Simulation summary

Crystal	Case	Method	Remark	Total energy difference with respect to the polar Pca2_1 polymorph [meV per formula unit]
(Sc, H)-codoped HfO2 in the antipolar Pbca structure (6.25% cation and 3.12% anion substitution, respectively)	stress-free, one quasi-random Hf30Sc2O62H2 cell	PBEsol	not checked against measurements	-14.8
P21/c HfO2 with S substituting for 3.12% of the anions	stress-free, Hf32O62S2 cell	PBEsol	not checked against measurements	-63.9